Calculations on initially bare CoSi2(111), ending in a Si-Co-Si trilayer, after adsorbing 8.2 I per nm² (1.10 nm² cell) with r2SCAN+rVV10 (remark: from a provisional projection) yield a mean ICOHP of I–Co pairs for added I bonded to 1 Co and 1 Si of -0.98 eV, a mean ICOBI bond order per I–Co bond for added I bonded to 1 Co and 1 Si of 0.21, an I–Si ICOHP averaged over added I coordinated to 1 Co and 1 Si of -3.83 eV and a mean I–Si BO from ICOBI for added I bound to 1 Co and 1 Si of 0.62.